Computed values

* CaAsPN4 (Cc, #9): r²SCAN static dielectric constant ε_0 12.0
* HgBeZn2S4 (R3m, #160): PBEsol bulk elastic modulus 75 GPa
* Hf2AlSi2 (Immm, #71): SG4 θ_D from the mean sound velocity 409.8 K
* Cu2MnSnSSe3 (Cm, #8): r²SCAN ⟨d⟩ from the Mn site to its 4 NNs 2.510 Å